First-principles data

ordered Mg0.25Cd0.5Zn0.25Te (space group I-4, #82), neutral Cd-on-Zn antisite, 32-atom supercell / r2SCAN meta-GGA / calculated largest Eg near the Fermi energy: 1.630 eV / calculated gap between the highest occupied and lowest unoccupied levels: 1.630 eV
Ge3Si2Sn (space group P3m1, #156), neutral Ge-on-Si antisite (site 2 of 2), vs. pure elements, 24 atoms/cell / DFT (PBEsol) (remark: doubtful: it includes the strain energy of another functional's geometry) / formation enthalpy: -0.16 eV
hexagonal tungsten mononitride (space group P-6m2, #187), substitutional Nb on the W site, 1 of 18 replaced / r2SCAN meta-GGA / N(E) within ~0.4 eV of EF: 0.491 states/eV per atom
VCoAg intermetallic (space group Imm2, #44), (100) facet, thickness t = 7.4 Å / DFT (PBE) (remark: doubtful) / workfunction: 4.13 eV